Simulation summary

C5Si4Sn (No. 44) by TASK → computed VBM–CBM gap 1.50 eV
CsK2RbAu2P2 (Pm), +2% biaxial strain in the (001) plane, other dimensions held by DD-RSH-CAM → computed minimum direct band gap 1.909 eV
GePRu2Y (No. 107) by r2SCAN meta-GGA → e-ph resistivity at room temperature (I ∥ ab) 20.81 μΩ·cm, phonon resistivity ρ_ph parallel to c at room temperature 9.112 μΩ·cm, electron-phonon interaction constant lambda 0.269, electron mean free path at room temperature 10.44 nm
In3Ga2AsSb4 (Imm2) by PET-MAD-S 1.6 (machine-learned potential) (remark: without LO-TO splitting) → highest Γ-point phonon frequency 217 cm^-1
palladinite (palladous oxide) by PBEsol+DMFT → largest lasting magnetic moment of any d shell in the paramagnetic regime 0.054 Bohr magnetons, largest instantaneous d-shell moment m_inst 0.859 Bohr magnetons, ratio of the quasiparticle effective mass to the band mass 1.191
MnPbSr2Te4 (No. 10), on the lattice of Sr2CaPbTe4 by optB88-vdW → total magnetic moment per atom 0.62 μB per atom
Cd5Se2Te3 (No. 119) by HSE06 hybrid DFT → computed minimum direct band gap 1.355 eV
AlLa2O6Y (No. 148) by WC → formation energy -3.58 eV/atom
AlBInSb3 (No. 156) by DFT (PBEsol) → Debye temperature from elastic constants 251.6 K
In4SSe (No. 12), +2% biaxial strain in the (001) plane, other dimensions held by DFT (PBEsol) → lowest ω_opt(Γ) (< 0 if imaginary) 37.74 cm^-1
Ba2O6SnTa (No. 123), -0.75% uniaxial strain along [110] by HISS → computed VBM–CBM gap 0.00 eV
BTe (Fmm2) by DFT-LDA → computed VBM–CBM gap 1.25 eV
BaBiCaSi (No. 47) by r2SCAN meta-GGA → crystallographic density D_x 5.504 g cm⁻³, mean nearest-neighbour distance 3.441 Å, unit cell dimension a 4.594 Å, cell parameter along the b axis 5.124 Å, lattice parameter c 5.312 Å, avg. NN distance at the Si site (12 neighbors) 3.548 Å
Gd2In (No. 194) by DFT (PBEsol) → lowest ω_opt(Γ) (< 0 if imaginary) 50.60 cm^-1
Ag2BaSn2 (No. 139), +1.5% biaxial strain in the (100) plane by DFT (PBEsol) → density of states within about 0.2 eV of the Fermi energy 0.373 states/eV per atom, E(ε) − E(0) 4.207 meV atom⁻¹, mean in-plane normal stress in the tension-positive convention 1.683 GPa
Zr3Pd4As4 (I-42m) by DFT (PBEsol) → formation energy -0.74 eV/atom